crystal	theory	remark	standard deviation across samples of the Arrhenius activation energy of defect diffusion, charge state +2, 100 to 400 °C [eV]
vacant O site in amorphous In–Ga–Zn oxide (In:Ga:Zn = 3:2:1)	HISS + transition-state theory with r2SCAN prefactors	a learned potential made the glass; not checked against measurements	0.26
an O vacancy in amorphous InGaZnO4	HISS + transition-state theory with r2SCAN prefactors	a learned potential made the glass; not checked against measurements	0.23